First-principles data

Formula	Case	Functional	Remark	Result
Al substituting for Co at the coincidence interface of Si-terminated CoSi2(111) with Ta-terminated WC-type TaN(0001)	one solute atom per 0.86 nm², matched at 7:12 surface cells, rotated by 10.9°, TaN strained by -2.2% and -2.2%	GGA-PBEsol	the same calculation in r2SCAN missed its lab check; an idealized interface, with no sites tried inside the TaN; the conductor would break within itself first	Rice-Wang change in work of separation per solute atom, solute on the CoSi₂ fracture surface (negative if embrittling) -0.59 eV
RuAl (CsCl prototype), Σ3 (111)[1-10] symmetric tilt grain boundary, Co on Al site	one segregated atom for every 0.62 nm² of boundary	r²SCAN	not checked against measurements; the fracture surfaces are metastable	Rice-Wang embrittlement energy per solute atom, signed negative for embrittlers and positive for cohesion enhancers, solute at its lowest-energy site on either fracture surface -0.12 eV; work of separation with solute minus that without, per area (solute at the most stable site of either fracture surface) -0.03 J/m²; FS segregation energy of the solute from a substitutional site in bulk RuAl, minimum-energy site on either fracture surface (negative = bound) -0.31 eV
S substituting for Si at the coincidence interface of C54 TiSi2(001) with two sheets of graphene	one solute atom per 0.59 nm², matched at 1:4 surface cells, rotated by 0.1°, graphene strained by -2.8% and -3.4%, with a the shortest axis and c the longest	RPBE+D4	the same calculation in r2SCAN missed its lab check; an idealized interface, with no sites tried inside the graphene	Rice-Wang change in work of separation per solute atom, solute on the TiSi₂ fracture surface (negative if embrittling) -0.10 eV
Cl at the Cu(111)/TaN(0001) coincidence interface with Ta-terminated WC-type TaN	areal solute density 1/0.66 nm⁻², commensurate 4:3 surface cells, θ = 30°, ε(TaN) = -0.6%, -0.6%	GGA-PBEsol	the same calculation in r2SCAN missed its lab check; an idealized interface, with no sites tried inside the TaN; the conductor would break within itself first	Rice-Wang change in work of separation per solute atom, solute on the TaN fracture surface (negative if embrittling) -4.71 eV
Cl substituting for Ti at the (131) twin boundary in C54 TiSi2	one solute atom per 0.73 nm², with a the shortest axis and c the longest	GGA-PBEsol	not checked against measurements; a lower, rearranged form isn't counted	Rice-Wang embrittlement energy per solute atom, signed negative for embrittlers and positive for cohesion enhancers, solute at its lowest-energy site on either fracture surface -4.37 eV
Σ5 (310)[001] symmetric tilt coincidence-site-lattice boundary in CsCl-type NiAl with Mo occupying the Al site	one segregated atom for every 0.78 nm² of boundary	GGA-PBEsol	not checked against measurements	Rice-Wang embrittlement energy per solute atom, signed negative for embrittlers and positive for cohesion enhancers, solute at its lowest-energy site on either fracture surface 0.16 eV
P substituting for Si at the coincidence interface of C54 TiSi2(001) with Ru(0001)	one solute atom per 0.79 nm², matched at 1:3 surface cells, rotated by 29.9°, Ru strained by 2% and 1.4%, with a the shortest axis and c the longest	GGA-PBEsol	the same calculation in r2SCAN missed its lab check; an idealized interface, with no sites tried inside the Ru; the conductor would break within itself first	Rice-Wang change in work of separation per solute atom, solute on the TiSi₂ fracture surface (negative if embrittling) -0.03 eV
interfacial Cu at coincident Ru(0001)/TaN(0001) (WC type, N-terminated)	areal solute density 1/1.01 nm⁻², commensurate 16:13 surface cells, θ = 13.9°, ε(TaN) = 2.2%, 2.2%	r²SCAN	this method missed its lab check; an idealized interface, with no sites tried inside the TaN; the fracture surfaces are metastable	Rice-Wang change in cleavage work per impurity atom (negative when embrittling), impurity left on the Ru side of the cleaved interface 0.05 eV; ΔW_sep (solute on the Ru fracture surface) 0.01 J/m²
Ru(0001)/β-Si₃N₄(0001) CSL heterointerface containing Cu	areal solute density 1/1.58 nm⁻², commensurate 25:3 surface cells, θ = 30°, ε(Si₃N₄) = 2.6%, 2.6%	RPBE	the same calculation in r2SCAN missed its lab check; an idealized interface, with no sites tried inside the Si3N4; includes a transfer of charge that parted faces wouldn't have	Rice-Wang change in work of separation per solute atom, solute on the Si₃N₄ fracture surface (negative if embrittling) 0.86 eV
interstitial N at the coincidence interface of Si-terminated CoSi2(111) with N-terminated wurtzite AlN(000-1)	areal solute density 1/1.10 nm⁻², commensurate 9:13 surface cells, θ = 13.9°, ε(AlN) = 0.7%, 0.7%	RPBE	the same calculation in r2SCAN missed its lab check; an idealized interface, with no sites tried inside the AlN; the conductor would break within itself first	Rice-Wang change in work of separation per solute atom, solute on the CoSi₂ fracture surface (negative if embrittling) 0.83 eV
aluminum at the coincidence interface of rhodium (111) with silicon-terminated 3C-SiC(111)	areal solute density 1/0.75 nm⁻², commensurate 4:3 surface cells, θ = 30°, ε(SiC) = 0.7%, 0.7%	RPBE	the same calculation in r2SCAN missed its lab check; an idealized interface, with no sites tried inside the SiC; the conductor would break within itself first	Rice-Wang change in cleavage work per impurity atom (negative when embrittling), impurity left on the Rh side of the cleaved interface -0.20 eV
Cl at the symmetric [1-210] tilt grain boundary with (10-11) boundary plane in hcp Ru	one segregated atom for every 0.66 nm² of boundary	RPBE	only its sign in r2SCAN was checked against measurements	change in Griffith work of interfacial separation per solute atom (Rice-Wang, negative if embrittling), solute kept at the site where cleavage finds it -4.60 eV
interstitial B at the coincidence interface of C54 TiSi2(001) with Ta-terminated WC-type TaN(0001)	a single solute atom per 1.38 nm², 7:19 in-plane cell ratio, misoriented by 4.2°, TaN strained -1.2%/-1.8%, shortest axis taken as a and longest as c	RPBE	the same calculation in r2SCAN missed its lab check; an idealized interface, with no sites tried inside the TaN; the conductor would break within itself first	Rice-Wang change in work of separation per solute atom, solute on the TaN fracture surface (negative if embrittling) 0.57 eV
P at the coincidence interface of Ru(0001) with N-terminated TiN(111)	one solute atom per 1.01 nm², matched at 16:13 surface cells, rotated by 13.9°, TiN strained by 0.3% and 0.3%	RPBE	the same calculation in r2SCAN missed its lab check; an idealized interface, with no sites tried inside the TiN	Rice-Wang change in cleavage work per impurity atom (negative when embrittling), impurity left on the Ru side of the cleaved interface -1.62 eV
substitutional Ti on Cu sites at the (101)[010] symmetric tilt grain boundary of θ-phase CuAl₂	one segregated atom for every 0.92 nm² of boundary	RPBE	not checked against measurements; a lower structure of the clean boundary exists	Rice-Wang embrittlement energy per solute atom, signed negative for embrittlers and positive for cohesion enhancers, solute at its lowest-energy site on either fracture surface -0.08 eV
Cu at the coincidence interface between Ru(0001) and bilayer graphene	interfacial area of 0.82 nm² per solute, 13:16 surface-cell matching, rotated 13.9°, strains of -1% and -1% applied to the graphene	r2SCAN+rVV10	the same calculation in r2SCAN missed its lab check; an idealized interface, with no sites tried inside the graphene	segregation-induced change in the ideal work of separation per solute atom left on the graphene side (Rice-Wang, negative = embrittling) 3.50 eV; change in the work of separation per area (solute on the graphene fracture surface) 0.68 J/m²
Cl substituting for Co at the coincidence interface of CoAl(110) with Si-terminated 3C-SiC(111)	one solute atom per 0.90 nm², matched at 8:11 surface cells, rotated by 12.4°, SiC strained by 3.1% and -3.3%	r²SCAN	this method missed its lab check; an idealized interface, with no sites tried inside the SiC; may not be fully relaxed; the host has moments that may be an artifact; the interface was relaxed in a higher electronic state	Rice-Wang change in work of separation per solute atom, solute on the CoAl fracture surface (negative if embrittling) -2.53 eV; segregation-induced change in W_sep per unit area (solute staying on the CoAl fracture surface) -0.45 J/m²
hydrogen at the Σ3 (110) twist boundary in body-centered cubic molybdenum	one segregated atom for every 0.84 nm² of boundary	r²SCAN	only its sign was checked against measurements	change in Griffith work of interfacial separation per solute atom (Rice-Wang, negative if embrittling), solute kept at the site where cleavage finds it -0.83 eV; work of separation with solute minus that without, per area (solute not moved to another surface site after cleavage) -0.16 J/m²
F solute at the Σ3 (112)[1-10] STGB in fcc Al	one segregated atom for every 0.78 nm² of boundary	RPBE	only its sign in r2SCAN was checked against measurements	change in Griffith work of interfacial separation per solute atom (Rice-Wang, negative if embrittling), solute kept at the site where cleavage finds it -0.86 eV
interstitial H at the coincidence interface of NiAl(110) with Ta-terminated WC-type TaN(0001)	areal solute density 1/1.51 nm⁻², commensurate 13:20 surface cells, θ = 16.1°, ε(TaN) = 1.5%, -0.6%	RPBE	the same calculation in r2SCAN missed its lab check; an idealized interface, with no sites tried inside the TaN; the conductor would break within itself first	Rice-Wang change in work of separation per solute atom, solute on the NiAl fracture surface (negative if embrittling) -0.22 eV
Co at the Σ5 (210)[001] symmetric tilt grain boundary in fcc Cu	one solute atom per 0.86 nm²	GGA-PBEsol	only its sign in r2SCAN was checked against measurements	Rice-Wang embrittlement energy per solute atom, signed negative for embrittlers and positive for cohesion enhancers, solute at its lowest-energy site on either fracture surface -0.19 eV
tetragonal MoSi₂(110)/TiN(111) CSL heterointerface (Ti-terminated TiN) with interstitial O	areal solute density 1/0.71 nm⁻², commensurate 4:9 surface cells, θ = 0.1°, ε(TiN) = 0.9%, 0.6%	GGA-PBEsol	the same calculation in r2SCAN missed its lab check; an idealized interface, with no sites tried inside the TiN; the conductor would break within itself first	Rice-Wang change in work of separation per solute atom, solute on the TiN fracture surface (negative if embrittling) -2.85 eV
RhAl (CsCl prototype), Σ3 (111)[1-10] symmetric tilt grain boundary, Cu on Rh site	one segregated atom for every 0.61 nm² of boundary	r²SCAN	not checked against measurements; the fracture surfaces are metastable	Rice-Wang embrittlement energy per solute atom, signed negative for embrittlers and positive for cohesion enhancers, solute at its lowest-energy site on either fracture surface -1.15 eV; work of separation with solute minus that without, per area (solute at the most stable site of either fracture surface) -0.30 J/m²; FS segregation energy of the solute from a substitutional site in bulk RhAl, minimum-energy site on either fracture surface (negative = bound) -1.71 eV
Si at the Rh(111)/bcc Ta(110) coincidence interface	1 solute per 0.75 nm², 6:5 surface unit cell match, twist angle 19.5°, Ta strain -0.4% and -2.4%	r²SCAN	this method missed its lab check; an idealized interface, with no sites tried inside the Ta; the host has moments that may be an artifact; the conductor would break within itself first	Rice-Wang change in cleavage work per impurity atom (negative when embrittling), impurity left on the Rh side of the cleaved interface -0.45 eV; ΔW_sep (solute on the Rh fracture surface) -0.10 J/m²